Calculated properties

Compound  System  Functional  Remark  Areal density of Al(film)–W(electrode) contacts [per nm²]  Shortest Al(film)–W(electrode) distance [angstrom]  ⟨d⟩ of Al(film)–W(electrode) contacts [angstrom]  Areal density of Sc(film)–W(electrode) contacts [per nm²]  Shortest Sc(film)–W(electrode) distance [angstrom]  ⟨d⟩ of Sc(film)–W(electrode) contacts [angstrom]
short-circuited capacitor of wurtzite Al₀.₆₇Sc₀.₃₃N (0001) between a Mo(110) bottom electrode and a W(110) top electrode  8 cation planes thick, ordered alloy with zigzag chains of the rarer cation, bcc Mo and bcc W strained to fit the film, abrupt single-domain model, polarized toward the top interface, at the interface that the polarization points toward  r²SCAN+rVV10  not checked against measurements  19.3  2.77  3.03  18.1  2.78  3.53